Computed values

With DFT (LDA), we obtain for the ilmenite-type lithium niobate (0001) surface (13.9 Å film) an IP of 6.99 eV.

Calculations on a nanosheet of Sn3Se2S2O2 with DFT (PBE) yield an IP of 6.26 eV.

Calculations on a nanosheet of trigonal HfSSe (space group P3m1) (2 layers) with DFT (r2SCAN) (remark: doubtful) yield an IP of 5.96 eV.

With DFT (PBEsol), we obtain for a (11-20)-oriented film of ordered Ga0.5Al0.5P (about 8 Å thick ({110} on the underlying cubic axes), with Sb for the outermost P) an IP of 4.22 eV.